Simulation summary

reaction HI* → H* + I* on Mo(110) precovered with 2.3 acac per nm², 1.75 nm² cell, acac: acetylacetonate
functional: rev-vdW-DF2
remark: the layer has a lower arrangement that the search missed; the saddle is mainly another motion than the bond's breaking
I-H bond length in the transition state (breaking bond): 1.70 Å
transition-state imaginary-mode wavenumber with immobile slab atoms, sign dropped: 522 cm-1
total net Bader charge of the adsorbed species in the TS geometry: -0.05 e
zero-point vibrational energy correction to the forward reaction barrier: -0.02 eV

HI* dissociation into H* and I* on C2H5-covered Ru(0001) (C2H5 coverage 5.9 nm⁻²), in-plane cell area 1.02 nm²
functional: rev-vdW-DF2
remark: the barrier may be too low, as DFT didn't follow the whole path
I-H bond length in the transition state (breaking bond): 1.81 Å
transition-state imaginary-mode wavenumber with immobile slab atoms, sign dropped: 54 cm-1
total net Bader charge of the adsorbed species in the TS geometry: -0.20 e
zero-point vibrational energy correction to the forward reaction barrier: -0.05 eV

reaction HI* + O* → OH* + I* on Si-terminated ZrSi2(021) (axes c < a < b)
functional: rev-vdW-DF2
I-H bond length in the transition state (breaking bond): 1.74 Å
TS H···O distance (bond formation): 1.50 Å
transition-state imaginary-mode wavenumber with immobile slab atoms, sign dropped: 95 cm-1
total net Bader charge of the adsorbed species in the TS geometry: -1.43 e
zero-point vibrational energy correction to the forward reaction barrier: -0.02 eV

the reaction HI* → H* + I* on Al-terminated D023-ZrAl3(110)
functional: rev-vdW-DF2
I-H bond length in the transition state (breaking bond): 1.78 Å
transition-state imaginary-mode wavenumber with immobile slab atoms, sign dropped: 12 cm-1
total net Bader charge of the adsorbed species in the TS geometry: -0.30 e
zero-point vibrational energy correction to the forward reaction barrier: -0.01 eV